monoclinic HfO2 [P21/c], interstitial F, net spin 2 μB at charge +1 and 1 μB at charge 0, in a metastable form at charge 0 by HSE06 (remark: the same atoms are lower as another defect) -> donor level (+/0) above Ev 0.61 eV, donor level (+/0) below Ec 5.11 eV